Computed values

When fcc Ir Σ3(111)[1-10] symmetrical tilt grain boundary with Sn solute (substitutional for Ir in the GB plane, 0.77 nm² per solute) is calculated with r2SCAN (remark: this method missed its lab check), the segregation energy from a substitutional site in bulk Ir (negative if bound) is -0.10 eV.